We ran LDA on trigonal CaY2Te3 (P-3m1) and found that its calculated band gap Eg is 0.00 eV.

We ran HSE06 on tetragonal Ca2Ir2GaSi (P4mm) and found that its calculated band gap Eg is 0.00 eV.

We ran PBEsol on Cd3BeSeTe3 (R3m) and found that its atomic volume is 29.5 Å^3/atom.

When PtTiGeSi (Pmn21) is calculated with optB86b-vdW, the atomic volume is 16.1 Å^3/atom.

We ran HSE06+D3(BJ) on monoclinic InAl3TeSe3 (Cm) and found that its enthalpy of formation is -0.62 eV per atom.

We ran r²SCAN on cubic TiIrGe (F-43m) and found that its density of states N(E) averaged over approximately EF ± 0.4 eV is 1.071 states/eV per atom, its G_VRH is 44.17 GPa, its VRH Young's modulus is 122.3 GPa, its C11 is 227.1 GPa, its C12 is 151.5 GPa and its C44 is 49.02 GPa.

We ran r²SCAN+D3(BJ)-ATM on monoclinic MgVBr4 (P2/m) and found that its atomic volume is 26.2 Å^3/atom.

We ran r²SCAN on orthorhombic GaAlNP (Pmc21) (at 9 GPa) and found that its lattice constant a is 3.433 Å, its lattice constant b is 5.923 Å, its c-axis lattice parameter is 5.583 Å, its calculated density is 4.145 g/cm^3, its avg. NN distance rNN is 2.003 Å and its d_min(Al–first shell) is 1.866 Å.

When Sr2PdGa3 (P-6m2) is calculated with vdW-DF2, the enthalpy of formation is -0.63 eV per atom.

We ran r²SCAN on rhombohedral CdGa4P4S (R3m) and found that its enthalpy of formation is -0.57 eV per atom.

When K7TaO6 (R3) is calculated with r²SCAN, the calculated density is 3.672 g/cm^3, the avg. NN distance rNN is 2.291 Å, the lattice constant a is 7.187 Å, the c-axis lattice parameter is 16.70 Å and the mean distance between the K site and its first-shell neighbors is 2.661 Å.

When Td-WSe2 (Pmn21) is calculated with PET-OMat-S+D3(BJ) (machine-learned potential), the enthalpy of formation is -0.45 eV per atom. Measurements on WSe2 (P63/mmc) find a formation enthalpy of -185.5 kJ/mol, or -0.6409 eV/atom (powder, 298.15 K, fluorine combustion calorimetry).